formula  case  method  remark  common logarithm of the fraction of sites occupied by the intact molecule at equilibrium at 250 °C, disregarding reactions
amorphous SiO$_{2}$ surface bearing 4.1 OH groups per nm²  H2 adsorbed on a full inhibitor layer of benzotriazole (bound by benzotriazole + OH* → C6H4N3* + H2O; 2.1 per nm²), A = 1.45 nm², P = 10 Pa  transition-state theory on optB88-vdW//r2SCAN+rVV10  r2SCAN+rVV10 missed its lab check on layers' densities and losses; one patch of a glass that a learned potential made; the slab has a lower form  -6.5
amorphous Si$_{3}$N$_{4}$ surface with 4.3 NH$_{2}$ nm⁻² and 4.3 NH nm⁻²  B2H6 adsorbed, A = 1.16 nm², P = 10 Pa  transition-state theory on optB88-vdW//r2SCAN+rVV10  not checked against measurements; one patch of a glass that a learned potential made; the slab has a lower form  -6.5